Simulation summary

Crystal  Symmetry  System  Functional  Remark  Result
interstitial O near the SiO2 interfaces with the +c and −c polar faces of 4H-SiC (interface model 3)  -  1.0 Å into a-SiO2 from interface 1 (Si-face 4H-SiC(0001)/SiO2), coordinated by 2 Si in charge state 0, by 2 Si in charge state -2  TASK  one site in one model; one charge is only metastable; its rebonding leaves an atom further out short of a bond; the defect moves or rebonds away from this site; the same calculation in HSE06 missed its lab check  Et − Ev (0/-1), 4H-SiC 3.83 eV
amorphous In-Ga-Zn-O (In:Ga:Zn = 2:3:1)  -  Zn atom (neighbours O at 1.93, 1.95 and 2.18 Å; H at 1.60 Å; nearest metal Zn at 2.82 Å; 1.6 Å from the defect) at interstitial H (charge -1; as H on metal; nearest metals Zn at 1.6 Å, Zn at 1.8 Å, In at 2.6 Å, Ga at 3.1 Å and Ga at 3.4 Å)  r2SCAN  not checked against measurements; a learned potential made the glass; usually not the lowest form at this charge; includes a lasting rearrangement of the glass; without the cell's charged background, about 0.2 eV higher per unit of positive charge; with the core hole its sign may differ  Zn 1s XPS binding energy shift (initial-state approximation) referenced to the mean of all Zn sites in the defect-free film 1.12 eV; Zn 1s BE shift (initial state only, same atom, defective minus pristine) 1.13 eV
amorphous Ta2O5 with 4.7 OH groups/nm²  -  surface O atom (bonded to 2 Ta; 1.9 Å below the adsorbate-free surface's top heavy atom) beside the adsorbed product of the step O-Ti(NMe2)3* + H2O → O-Ti(NMe2)2(OH)* + HNMe2 (earlier: Ti(NMe2)4 binds at O-H and loses NMe2 as HNMe2), areal coverage of 0.79 per square nanometer  r2SCAN+rVV10  one small patch, and a learned potential made the glass; the surface is metastable, as it has a lower form; the product may have lower forms  shortest O-Ta bond distance 1.93 Å; maximum O–Ta bond length 1.95 Å
dimerized Si0.5Ge0.5(100)-(2×1) with all dimer atoms singly capped by fluorine  -  etch step H(g) → H (on the site's neighbour Si), with the surface's Ge-Si parted (the first reaction of H• near the Si-Si back bond of (*GeF)(*Si)2SiF), near the site: one Si that starts bonded to Si at 2.35, Ge at 2.40, Ge at 2.40 and Ge at 2.40 Å, 1.22 nm² cell  RPBE//r2SCAN+rVV10  not checked against measurements; one random arrangement of the alloy  reaction energy ΔEr (product relative to isolated reactants) -1.15 eV
2H-moly disulfide  No. 194  molybdenum-site niobium next to sulfur-site phosphorus, 2H polytype, experimental lattice constants, charge state 0  r2SCAN  such values missed their lab check, which had only other elements  initial-state chemical shift of the sulfur 2p binding energy for one atom 4.0 Å from the centre of the defect, referenced to the perfect lattice -0.23 eV; initial-state S 2p BE shift vs. the perfect crystal (avg. of 2 atoms, 4.1 Å from defect center) -0.15 eV; initial-state Mo 3d BE shift vs. the perfect crystal (avg. of 2 atoms, 4.1 Å from defect center) -0.21 eV
the reaction NiCp(NO)(g) + HCHO(g) → Ni(s) + 5/2 C2H2(g) + CO(g) + H2(g) + NO(g)  -  -  ωB97M(2) with measured sublimation enthalpies  the same calculation in ωB97M-V missed its lab check  reaction enthalpy at 298 K 5.94 eV
a free-standing (211) film of 5 cation layers cut from antipolar orthorhombic (Pbca) Hf0.5Zr0.5O2  -  indexed on a 10.0 × 5.2 × 5.1 Å cell, Hf and Zr in alternate planes, at -1.5% biaxial strain, bare  r2SCAN+rVV10  this method missed its lab check  interlayer relaxation between cation layers 1 and 2 relative to the bulk (numbered from the surface with the higher vacuum level) 0.4 %; interlayer relaxation between cation layers 2 and 3 relative to the bulk (numbered from the surface with the higher vacuum level) 0.2 %; interlayer relaxation between cation layers 3 and 4 relative to the bulk (numbered from the surface with the higher vacuum level) 0.2 %; interlayer relaxation between cation layers 4 and 5 relative to the bulk (numbered from the surface with the higher vacuum level) 0.5 %
diamond(100)-(2×1), with one H on each dimer atom, after replacing 4.0 H per nm² by Cl  -  1.01 nm² surface cell  HSE06//r2SCAN+rVV10  r2SCAN+rVV10 missed its lab check on level shifts  vacuum level shift relative to the unmodified surface, referenced to the electrostatic potential deep in the slab 1.46 eV
fcc Cu with Ti at its Σ7 (111) twist grain boundary  -  GB solute coverage = 0.86 atoms nm⁻²  r2SCAN  this method missed its lab check  minimum segregation energy over all sites, relative to the most stable bulk Cu site (negative if bound) -0.22 eV
BaTiO3  P4mm  tetragonal perovskite structure, in shear on (010) along [101], other stresses relaxed  PBEsol  in r2SCAN the structure is unstable, or nearly so, even before it's strained  true stress in shear at 1.4% strain 1.24 GPa
triclinic ordered GeSe0.25S0.75  No. 2  germanium-site silicon, ordered-alloy cell, site 2i, S coordination number 3, mean interatomic distance to these S atoms 2.44 Å  HSE06  -  lowest thermodynamically stable charge state 0.00 e
alpha-quartz silicon(IV) oxide  No. 154  silicon-site aluminum next to silicon-site hafnium, charge 0, spin 1/2, about C1 symmetry, nucleus: Si with 4 O at 1.60 to 1.62 Å, 3.48 Å from the atom with the most spin  r2SCAN on HSE06 geometries  HSE06, which gave the structure, may spread the hole too far  Voronoi atomic spin population ρ -0.002 electrons
acetic acid adsorbed on amorphous Si3N4 with 4.3 F and 4.3 NH per nm²  -  coverage 0.86 per nm², reacted: split into C2H3O2 (on Si) and H (on N), 1 O-H bond opened  rev-vdW-DF2//r2SCAN+rVV10  not checked against measurements; one small patch, and a learned potential made the glass; the surface is metastable, as it has a lower form; other products may be lower  reactive adsorption energy relative to the gas-phase molecule (negative = exothermic) -0.93 eV
monoclinic zirconium(IV) oxide  -  zirconium-site rhodium, charge -2, spin 1/2, about C1 symmetry, nucleus: Rh with 5 O at 2.02 to 2.19 Å, part of the defect and with the most spin  HSE06  transition-metal guests' couplings missed their lab check; this charge is never the stable one; the orbital term is left out, and may be large  principal component of the ¹⁰³Rh A tensor smallest in absolute value -2.00 MHz; ¹⁰³Rh principal hyperfine coupling of intermediate magnitude 45.6 MHz; rhodium-103 principal hyperfine constant largest in magnitude 90.8 MHz; core-polarization part of the isotropic ¹⁰³Rh hyperfine coupling 15.8 MHz
R-type (parallel) bilayer GaSe sliding from the AbbA BccB state to the AbbA CaaC state  -  under +2% biaxial strain, stacking listed bottom to top, anions in uppercase  LDA  not checked against measurements  unit-cell parameter frozen at the single-layer value for the imposed strain 3.781 Å; change in the potential step ΔV = V(vacuum above) − V(vacuum below) 55.6 mV; magnitude of ΔP_2D/2 on switching (out-of-plane dipole per unit area) 0.246 pC/m; energy barrier to lateral sliding of the layers 17.16 meV per unit cell; sliding barrier per area ΔE/A 1.386 meV/Å²; peak interlayer shear stress τ_max 324 MPa
reaction Ti(CH3)2Cp2* → Ti(CH3)Cp2* + CH3* on Si-terminated C54-TiSi2(111) precovered with 5.5 I per nm²  -  surface cell area 1.82 nm²  harmonic transition-state theory on r2SCAN+rVV10//rev-vdW-DF2  the same calculation in rev-vdW-DF2 missed its lab check on clean surfaces' barriers; any barrier to entering the layer is left out; no saddle, and the path may rise further; may be too fast, as any rise to the separated fragments isn't counted  log10 of the reactive sticking probability at 300 °C, assuming no blocking by the layer -1.1
amorphous indium zinc oxide with an atomic In:Zn ratio of 1:5  -  O atom (bonded to 4 Zn; 2.47 Å from the defect) at interstitial H (charge -1; as H on metal; nearest metals Zn at 1.7 Å, Zn at 1.7 Å, Zn at 1.7 Å, Zn at 3.3 Å and Zn at 3.4 Å)  LAK on r2SCAN geometries  such values missed their lab check; a learned potential made the glass; usually not the lowest form at this charge  nuclear quadrupole coupling constant C_Q of ¹⁷O 1.83 MHz
wurtzite GaN with 33.3% Lu on the cation sublattice  -  (0001)-oriented film at -1% biaxial strain, single Ga32Lu16N48 special quasirandom structure, lowest unconstrained polarization-switching path found for 48 formula units  r2SCAN+rVV10  -  V‡ per cation site 25.77 Å^3; c/a (TS) 1.620; computed band-gap energy (at the transition state) 2.20 eV
reaction Rh(EtCp)(cod)* → Rh(EtCp)* + cod* on Rh(111) precovered with 10.2 H per nm²  -  1.57 nm² cell, cod: 1,5-cyclooctadiene  optB88-vdW//rev-vdW-DF2  the same calculation in rev-vdW-DF2 missed its lab check on clean surfaces' barriers; DFT didn't follow the whole path; the clean surface's value is doubtful  ΔEa,app (covered − clean), with gas-phase reference states 0.10 eV
wurtzite AlN  P63mc  B on Al's site next to Y on Al's site, charge -1, spin 1/2, about Cs symmetry, nucleus: N with 1 B at 1.52 Å, 2 Al at 1.86 Å and 1 Y at 2.17 Å, 1.52 Å from the atom with the most spin  HSE06  the sign means little, as η is near 1  ¹⁴N nuclear quadrupole coupling constant 1.47 MHz; EFG asymmetry (Vxx − Vyy)/Vzz 0.97
protonolysis reaction TiF4(g) + HBr(g) → TiBrF3(g) + HF(g)  -  -  transition-state theory with Eckart tunneling on CCSD(T)//ωB97X-D3(BJ)  the same calculation in ωB97M-V missed its lab check on rates; its basis overbinds saddles with such heavy atoms, so the barrier is probably too low  log₁₀ of the second-order rate constant (cm³ molecule⁻¹ s⁻¹) in the infinite-pressure limit at 100 °C -19.9; log₁₀ of the second-order rate constant (cm³ molecule⁻¹ s⁻¹) in the infinite-pressure limit at 200 °C -18.4; log₁₀ of the second-order rate constant (cm³ molecule⁻¹ s⁻¹) in the infinite-pressure limit at 300 °C -17.3; log₁₀ of the second-order rate constant (cm³ molecule⁻¹ s⁻¹) in the infinite-pressure limit at 400 °C -16.6
bare tetragonal SrTiO3(001), TiO2-ended  -  ordered monolayer of the amine C4H11N (R-NH2 → RNH2*, R = butyl), 1-molecule cell, 3.3 molecules/nm²  r2SCAN+rVV10 on rev-vdW-DF2 geometries  not checked against measurements  energy of reaction per attached molecule starting from the unfunctionalised substrate and the gas (negative if downhill) -1.58 eV
Mn5/Ag(111)  -  most stable isomer lying flat on the surface  r2SCAN+rVV10  -  minimum Mn–Mn distance within the cluster 2.69 Å; shortest bond length to surface Ag 2.69 Å; Q_Bader of the cluster 1.78 e; total Hirshfeld spin moment of the cluster 4.5 Bohr magnetons; binding energy of the cluster to the surface, relative to the free cluster in the same frozen geometry (positive if bound) 7.91 eV
4H-carborundum  No. 186  carbon-site nitrogen next to a nitrogen interstitial defect, k configuration on the C sublattice, M(q = +2) = 0 μ_B, M(q = +1) = 1 μ_B  HSE06  the pair isn't bound at some charges  double donor level (+1/+2) above Ev 0.45 eV; double donor level (+1/+2) below Ec 2.69 eV